{"compound": "elemental silicon", "system": "substitutional manganese, charge -2, spin 5/2, about Td symmetry, nucleus: Si with 4 Si at 2.35 to 2.36 Å, 7.71 Å from the atom with the most spin, mean of 12 alike", "method": "r2SCAN on HSE06 geometries", "N↑ − N↓ in the atom's Voronoi cell [electrons]": 0.005}